Within MACE-MPA-0 (machine-learned potential), MnZnTe2 (P-4m2) is found to have a volume of 31.3 Å^3/atom.